Aluminum-on-zirconium-site plus zirconium monovacancy pair in tetragonal Al3Zr (space group I4/mmm, No. 139) (D0₂₃ structure) was studied in r2SCAN + transition-state theory with r2SCAN vibrations (remark: this method missed its lab check on diffusion in compounds; a lower path may exist; an unusually large prefactor, for which the harmonic approximation is untested), where its log10 Dd ∥ c (defect diffusivity in cm²/s, T = 300 °C) equals -43.2.

CH2C(CH2)NH2 adsorbed on Al-terminated θ-CuAl2(001) was studied in rev-vdW-DF2, where its total net Bader charge summed over the adsorbate atoms equals -0.77 e, its work function change upon adsorption at one adsorbate per 1.46 nm² equals -0.50 eV and its highest harmonic vibrational frequency of the adsorbate equals 3557 cm-1.

Within PBEsol ΔSCF on r2SCAN+rVV10 geometries, a C atom (bonded to 3 H and N; one of 8 alike) of intact adsorbed Hf(NMe2)4 on pristine Al(111) (adsorption density 0.91 nm⁻²) (remark: its lab check passed, but had no case like this; the hole is probably overscreened in this small cell) is found to have a C 1s core-level binding energy (CLBE, Fermi-level reference, aligned to one measured peak) of 285.75 eV.

Within RPBE at r2SCAN's lattice, In on Si's site next to interstitial C in diamond cubic Si (space group Fd-3m) (charge -1, Cs symmetry, local vibrational mode: the 2nd highest of 3) is found to have a harmonic vibrational frequency (64-site supercell, single k-point) of 798 cm-1.